First-principles data

1. Ag2ZnGeSe3Te [Amm2]: r²SCAN mass density 5.656 g/cc, average distance from each atom to its closest neighbor 2.481 Å, lattice parameter a 8.002 Å, unit-cell edge length b 8.394 Å, unit-cell parameter c 12.56 Å
2. Ga2SbPAs2 [Imm2]: r²SCAN mass density 4.816 g/cc, average distance from each atom to its closest neighbor 2.473 Å, lattice parameter a 3.997 Å, unit-cell edge length b 12.99 Å, unit-cell parameter c 5.869 Å, average Sb-site bond length (4 nearest neighbors) 2.796 Å
3. CSe2 [Pbcn], at 2 GPa: HSE06+D3 mass density 3.625 g/cc, average distance from each atom to its closest neighbor 1.684 Å, smallest separation between any carbon atom and another atom 1.684 Å
4. CoAl5 [P-3m1]: PBEsol mass density 3.648 g/cc, average distance from each atom to its closest neighbor 2.613 Å, lattice parameter a 2.799 Å, unit-cell parameter c 13.01 Å, average Co-site bond length (12 nearest neighbors) 2.613 Å
5. Nb2TaMo6 [C2/m]: PBEsol mass density 10.88 g/cc, average distance from each atom to its closest neighbor 2.728 Å, lattice parameter a 13.07 Å, unit-cell edge length b 4.476 Å, unit-cell parameter c 5.273 Å, ∠(a, c) of the conventional cell 111.2 °
6. hafnium ruthenium silicide (HfRu3Si4) [Pm]: PBEsol mass density 8.267 g/cc, average distance from each atom to its closest neighbor 2.412 Å, lattice parameter a 5.684 Å, unit-cell edge length b 3.093 Å, unit-cell parameter c 7.044 Å, ∠(a, c) of the conventional cell 105.5 °
7. Ba3SrNi2As2O12 [P-4m2]: r²SCAN mass density 6.723 g/cc, average distance from each atom to its closest neighbor 2.067 Å, lattice parameter a 5.514 Å, unit-cell parameter c 7.789 Å, average As-site bond length (6 nearest neighbors) 1.889 Å
8. indium hafnium chloride (In2HfCl6) [P-3m1]: r2SCAN+rVV10 mass density 4.285 g/cc, average distance from each atom to its closest neighbor 2.622 Å, lattice parameter a 6.975 Å, unit-cell parameter c 5.711 Å, average Hf-site bond length (6 nearest neighbors) 2.440 Å
9. Ta3Co4Al [P4/mmm]: r²SCAN mass density 12.62 g/cc, average distance from each atom to its closest neighbor 2.551 Å, lattice parameter a 3.962 Å, unit-cell parameter c 6.754 Å, average Ta-site bond length (8 nearest neighbors) 2.643 Å
10. Sn2SeS3 [Pmc21]: r²SCAN mass density 4.859 g/cc, average distance from each atom to its closest neighbor 2.413 Å, lattice parameter a 7.394 Å, unit-cell edge length b 6.214 Å, unit-cell parameter c 6.138 Å, average Sn-site bond length (8 nearest neighbors) 3.071 Å
11. nickel molybdenum telluride (Ni2MoTe6) [C2/m]: r2SCAN+rVV10 (remark: not the ground state) mass density 7.325 g/cc, average distance from each atom to its closest neighbor 2.605 Å, lattice parameter a 13.53 Å, unit-cell edge length b 3.884 Å, unit-cell parameter c 8.560 Å, ∠(a, c) of the conventional cell 99.38 °
12. Mg2Pb2SSe3 [P3m1]: HSE06 mass density 4.870 g/cc, average distance from each atom to its closest neighbor 2.666 Å, lattice parameter a 4.305 Å, unit-cell parameter c 15.55 Å, average Pb-site bond length (4 nearest neighbors) 2.913 Å
13. CsTlIn2ICl3 [P1], P1 order with 45% unlike pairs: r²SCAN mass density 4.508 g/cc, average distance from each atom to its closest neighbor 2.949 Å, lattice parameter a 8.654 Å, unit-cell edge length b 8.736 Å, unit-cell parameter c 8.837 Å
14. Pb3CdS4 [I4/mmm]: r²SCAN mass density 7.114 g/cc, average distance from each atom to its closest neighbor 2.839 Å, lattice parameter a 5.883 Å, unit-cell parameter c 23.26 Å
15. intermetallic AgNi7 [R-3m]: r²SCAN mass density 9.386 g/cc, average distance from each atom to its closest neighbor 2.456 Å, lattice parameter a 2.541 Å, unit-cell parameter c 49.26 Å, average Ni-site bond length (12 nearest neighbors) 2.516 Å
16. Rb [I4/mmm]: PBEsol mass density 1.650 g/cc, average distance from each atom to its closest neighbor 4.818 Å, lattice parameter a 5.636 Å, unit-cell parameter c 5.416 Å, smallest separation between any rubidium atom and another atom 4.818 Å [experiment: Rb (Im-3m): density = 1.53 g/cm³ (at STP)]
17. TiAsTe4 [P2/m]: r2SCAN+D3(BJ) mass density 6.199 g/cc, average distance from each atom to its closest neighbor 2.770 Å, lattice parameter a 6.349 Å, unit-cell edge length b 3.757 Å, unit-cell parameter c 7.111 Å, ∠(a, c) of the conventional cell 90.77 °
18. Si3CoPt4 [C2/m]: PBEsol mass density 13.91 g/cc, average distance from each atom to its closest neighbor 2.375 Å, lattice parameter a 9.483 Å, unit-cell edge length b 3.487 Å, unit-cell parameter c 8.111 Å, ∠(a, c) of the conventional cell 124.7 °
19. intermetallic BaMgZn2 [R3m]: r²SCAN mass density 4.419 g/cc, average distance from each atom to its closest neighbor 2.872 Å
20. intermetallic TiAl5TaCr2 [Cm]: r²SCAN mass density 5.891 g/cc, average distance from each atom to its closest neighbor 2.587 Å, lattice parameter a 9.512 Å, unit-cell edge length b 3.275 Å, unit-cell parameter c 8.940 Å, ∠(a, c) of the conventional cell 108.8 °
21. TlRbLa2O4 [P-6m2]: PBEsol mass density 6.913 g/cc, average distance from each atom to its closest neighbor 2.560 Å, lattice parameter a 3.705 Å, unit-cell parameter c 12.76 Å, average Tl-site bond length (6 nearest neighbors) 2.931 Å
22. gallium zinc oxide (Ga2Zn2O5) [P-3m1]: rev-vdW-DF2 mass density 6.144 g/cc, average distance from each atom to its closest neighbor 2.033 Å, lattice parameter a 3.024 Å, unit-cell parameter c 11.95 Å, average Ga-site bond length (3 nearest neighbors) 1.893 Å
23. barium gold oxide (BaAu2O2) [I41/amd]: r²SCAN mass density 9.773 g/cc, lattice parameter a 6.003 Å
24. RuTeCl [P-1], P-1 order with 62% unlike pairs: r2SCAN+rVV10 mass density 6.293 g/cc, average distance from each atom to its closest neighbor 2.434 Å, lattice parameter a 6.766 Å, unit-cell edge length b 6.828 Å, unit-cell parameter c 6.860 Å